{"compound": "3R-MoSeS", "system": "Re_Mo center", "method": "r²SCAN+rVV10 with HSE06 band edges", "unpaired electrons (charge +1)": 0.00, "unpaired electrons (charge 0)": 1}